Calculated properties

r2SCAN+rVV10 gives lanthanum substituted on the hafnium site at the 180° domain wall on (010) in ferroelectric Pca2_1 HfO$_2$ (tetragonal mode preserved across the wall, polar layers in registry, charge state -1, defect at (0, 0, 0) in the nonpolar parent cell, one defect per 106 Å² of wall) a shortest bond distance around La at the energetically preferred domain-wall site of 2.22 angstrom, a Bader charge of La at its most stable site at the domain wall of 2.15 e, a shortest lanthanum bond in the energetically preferred domain of 2.22 angstrom and a q$_{Bader}$(La) in the preferred domain of 2.14 e.
r2SCAN+rVV10 gives paired La_Hf and V_O at the 180° DW on (100) in o-Hf$_{0.5}$Zr$_{0.5}$O$_2$ (Pca2_1) (wall reversing the tetragonal pattern but preserving polar-layer alignment, cations ordered in alternating c planes, one defect pair per 51 Å² of wall, overall charge +1, nonpolar parent-cell positions (0, 0, 0) and (-0.25, -0.25, -0.25), oxygen site with 3-fold coordination) (remark: the defect changes its form as the wall passes) a shortest lanthanum bond in the energetically preferred domain of 2.31 angstrom and a q$_{Bader}$(La) in the preferred domain of 2.14 e.